Calculated properties

[LDA on r2SCAN+rVV10 geometries] unsupported (10-10) slab of corundum-type α-Al2O3 (space group R-3c) containing 12 cation layers, Miller indices referred to a 4.8 × 4.8 × 13.0 Å cell, 9 H2O adsorbed per 62 Å² surface cell on each side (remark: not checked against measurements): energy relative to the bulk α (corundum, R-3c) phase and free H2O at 0 K = -256.4 meV per cation